Computed values

At the HISS level, an O vacancy near the nitrided SiO$_2$/4H-SiC interface (polar faces) (2.1 Å into the amorphous SiO2 from interface 1, the Si face, (0001), of 4H-SiC against nitrided SiO2, total charge 0, reaction: Si-Si + H2O → Si-OH + H-Si) (remark: one path at one site in one model; not checked against measurements) shows an energy change from the isolated neutral site and gaseous H$_2$O to the initial state of -0.36 eV, an apparent reaction barrier measured from the isolated neutral site and gaseous H$_2$O of 0.48 eV and an E$_{FS}$ relative to neutral site + H$_2$O(g) of -2.45 eV.

According to r2SCAN+rVV10, a regular Ge-O bond near the GeO$_2$/Ge(001) interface (1.4 Å into the amorphous GeO2 from interface 1, total charge 0, reaction: among the atoms of Ge-O + H2O, a step that breaks Ge-O and O-H and forms Ge-O and O-H) (remark: one path at one site in one model; not checked against measurements) has an energy change from the isolated neutral site and gaseous H$_2$O to the initial state of -0.49 eV and an E$_{FS}$ relative to neutral site + H$_2$O(g) of -0.24 eV.